compound & method & remark & ground-state charge for electron chemical potential at midgap [e] & largest stable q (signed) [e] & lower end of the range of stable charges [e] \\
\hline
S-substitutional Cl in freestanding ML 2H-MoS$_2$ & hybrid DFT (HSE06) & a further charge may be stable & 1 & 1 & 0.00 \\